Computed values

Calculations on Si substituting for Co in CoO$_2$Pt in R$\bar{3}$m (substituted fraction x = 1/7) with r2SCAN+rVV10 (remark: doubtful: it includes the strain energy of another functional's geometry) yield a ΔE$_{sub}$ of -2.77 eV.